monoclinic MgMnO₂ in No. 11, [100], [010] shear strain component = +0.75% / r2SCAN / average distance from each atom to its closest neighbor: 2.119 Å / d_min(Mg–first shell): 2.095 Å / d_max from Mg to its first coordination shell: 2.151 Å
HfZr in P-6m2, +3% biaxial strain in the (0001) plane, other dimensions held / r2SCAN / average distance from each atom to its closest neighbor: 3.187 Å / d_min(Zr–first shell): 3.187 Å / d_max from Zr to its first coordination shell: 3.315 Å
trigonal VSn₂SSe₅ in No. 156, using the TaSn₂SSe₅ cell parameters / rev-vdW-DF2 / average distance from each atom to its closest neighbor: 2.637 Å / average of the 6 shortest interatomic distances from the V site: 2.566 Å
trigonal ordered BiIn₀.₅Ga₀.₅CO in No. 156, using the Y₂InGaC₂O₂ cell parameters / PBEsol / average distance from each atom to its closest neighbor: 2.089 Å / average of the 6 shortest interatomic distances from the Bi site: 2.454 Å
orthorhombic ordered Zr₂ZnIn₀.₂₅Ga₀.₇₅ in No. 71, -4.5% biaxial strain parallel to (010), zero out-of-plane strain / r2SCAN / average distance from each atom to its closest neighbor: 2.844 Å / d_min(Zr–first shell): 2.826 Å / d_max from Zr to its first coordination shell: 3.020 Å
orthorhombic ordered K₂Na₀.₂₅Li₀.₇₅As in No. 44, using the K₈NaLi₃P₄ cell parameters / r2SCAN / average distance from each atom to its closest neighbor: 3.064 Å / first-shell ⟨d⟩ at the As site: 3.072 Å
TaWCo6 in Pmm2, +2% biaxial strain in the (001) plane, other dimensions held / PBEsol / average distance from each atom to its closest neighbor: 2.502 Å / d_min(W–first shell): 2.542 Å / d_max from W to its first coordination shell: 2.596 Å
gamma-Ti₃O₅, -3.6% strain along [100], no Poisson relaxation / r2SCAN / average distance from each atom to its closest neighbor: 1.929 Å / d_min(Ti–first shell): 1.868 Å / d_max from Ti to its first coordination shell: 2.136 Å